vacancy-ordered double perovskite Cs2ZrCl6: theory against experiment

Density: calculated: HSEsol 3.35 g/cm³; r2SCAN+rVV10 3.45 g/cm³; HSE06 hybrid DFT 3.12 g/cm³; DFT (PBEsol) 3.352 g/cm³; r2SCAN meta-GGA 3.26 g/cm³; HSE06+D3 3.47 g/cm³; DFT (PBE) 3.027 g/cm³ | lab: 3.33 g/cm³ (cubic)